We ran DFT (r2SCAN) on tetragonal Mn1 Ni1 [P4/mmm] (in the MnCu lattice) and found that its mean nearest-neighbour (NN) spacing is 2.630 Å and its mean bond length between the Ni site and its 12 nearest neighbours is 2.635 Å.
When tetragonal PbTiO3 [P4mm] (+2.25% shear strain between [001] and [100]) is calculated with DFT (r2SCAN), the mean nearest-neighbour (NN) spacing is 1.975 Å, the shortest Pb nearest-neighbour distance is 2.463 Å and the maximum distance from Pb to its first-shell neighbors is 2.857 Å.